| Compound | Symmetry | Case | Functional | Remark | Surface energy per unit area [J/m2] |
|---|---|---|---|---|---|
| Ag2HgSnTe4 | I-4 | (101) surface, another cut | r²SCAN+rVV10 | - | 0.37 |
| (130) tetragonal ordered Hg0.2Cd0.8Te surface | I-4 | - | DFT (r2SCAN) | - | 0.32 |
| Nb3Al3C | Fd-3m | (111) surface | DFT (r2SCAN) | - | 2.05 |
| Ti4VGa3 | I4/mmm | (213) surface | DFT (r2SCAN) | - | 2.16 |
| (40-1) monoclinic Co2PdNb4Te12 surface | C2/m | spin polarization neglected | r²SCAN+rVV10 | - | 0.29 |
| PdAs2O6 | P-31m | (10-11) surface | DFT (r2SCAN) | - | 1.08 |
| (111) orthorhombic Hf2NbAl surface | Cmcm | - | DFT (r2SCAN) | - | 2.20 |
| (001) monoclinic HfNb6Mo2 surface | C2/m | - | DFT (r2SCAN) | - | 2.44 |
| In4SnSe8 | R3m | (01-12) surface | r²SCAN+rVV10 | - | 0.30 |
| (40-3) monoclinic Lu15ScO16Se8 surface | Cm | - | DFT (r2SCAN) | - | 0.75 |
| (015) orthorhombic Zr3Mn4Si4 surface | Immm | - | DFT (r2SCAN) | - | 2.01 |
| (112) tetragonal CaAl4 surface | I4/mmm | - | DFT (r2SCAN) | - | 0.74 |
| triclinic Ag9Ge2O8(NO3) | P1 | (12-1) slab | DFT (r2SCAN) | perhaps lowered by a distortion | 0.50 |
| (001) tetragonal ordered Ba0.875Sr0.125WO4 surface | I-4 | - | DFT (r2SCAN) | - | 0.44 |
| elpasolite Cs2NaYF6 | Fm-3m | (111) surface | DFT (r2SCAN) | - | 0.41 |
| Cu2FeGeSe4 | I-42m | (110) surface | DFT (r2SCAN) | may be polar | 0.50 |
| (20-1) monoclinic TmSb15Br48 surface | Cm | - | r²SCAN+rVV10 | - | 0.14 |
| (001) monoclinic YZn8In7Al8O32 surface | C2/m | - | DFT (r2SCAN) | - | 1.30 |
| CaCu3Al2 | P6/mmm | (21-30) surface | DFT (r2SCAN) | - | 1.33 |
| (211) orthorhombic Ba2Sc2O5 surface | Ima2 | - | r²SCAN+rVV10 | - | 1.09 |
| double perovskite Ba2MnMoO6 | Fm-3m | (110) surface | r²SCAN+U | - | 0.93 |
| NdIO5 | C2/c | (111) surface | DFT (r2SCAN) | - | 0.95 |
| (110) monoclinic Mg2PdGa3 surface | Cm | - | DFT (r2SCAN) | - | 0.97 |
| (11-22) trigonal potassium sulphite surface | P-3m1 | - | DFT (r2SCAN) | - | 0.37 |